DFT results

rev-vdW-DF2//r2SCAN+rVV10 gives the reaction OH(surface) + 1/2 Cl2(g) → Cl(surface) + 1/2 O2(g) + 1/2 H2(g) on rearranged OH-terminated amorphous Al₂O₃ with 1.8 OH/nm² replaced by Cl (1.11 nm² cell) (remark: not checked against measurements; a rebuilt layer, which a real surface needn't reach; one patch of a glass that a learned potential made) a cumulative average reaction energy up to this coverage, starting from zero of 1.49 eV.
RPBE//r2SCAN+rVV10 gives the reaction H(g) → H(surface) on H adsorbed on clean Ni(100), coverage 4.2 nm⁻² (0.96 nm² cell) (remark: r2SCAN+rVV10 missed its lab check; a rebuilt layer, which a real surface needn't reach; its electronic state is in doubt) a cumulative average reaction energy up to this coverage, starting from zero of -2.73 eV.
rev-vdW-DF2//r2SCAN+rVV10 predicts that the reaction F(g) → F(surface) on germanium (100) surface, initially bare with p(2×2) buckled dimers, with 4.7 × 10¹⁴ F atoms/cm² adsorbed (1.28 nm² cell) (remark: r2SCAN+rVV10 missed its lab check on metals) has a cumulative average reaction energy up to this coverage, starting from zero of -4.65 eV.
r2SCAN+rVV10 predicts that the reaction H(g) → H(surface) on silicon (100) surface, initially bare with p(2×2) buckled dimers, with 6.8 × 10¹⁴ H atoms/cm² adsorbed (1.18 nm² cell) (remark: this method missed its lab check on metals) has a cumulative average reaction energy up to this coverage, starting from zero of -3.41 eV.